{"compound": "diamond-cubic Ge", "system": "Cu on a lattice site, at the measured lattice, charge -1, spin 1, about C3v symmetry, nucleus: Ge with 4 Ge at 2.45 to 2.46 Å, 8.0 Å from the atom with the most spin, mean of 6 alike", "method": "hybrid DFT (HSE06)", "remark": "the ground state is unsure; probably depends on the cell's size; sensitive to the k-mesh; the isotropic part lacks core polarization", "isotropic ⁷³Ge hyperfine coupling a [MHz]": -0.53, "axial ⁷³Ge hyperfine coupling b (A∥ = a + 2b) [MHz]": -0.55}
{"compound": "rutile GeO2", "space_group": "P42/mnm", "system": "Fe on Ge's site, charge 0, spin 1, about D2h symmetry, nucleus: Ge with 6 O at 1.87 to 1.91 Å, 2.86 Å from the atom with the most spin, mean of 2 alike", "method": "r2SCAN on HSE06 geometries", "remark": "the isotropic part lacks core polarization", "isotropic ⁷³Ge hyperfine coupling a [MHz]": 3.71, "axial ⁷³Ge hyperfine coupling b (A∥ = a + 2b) [MHz]": -0.10}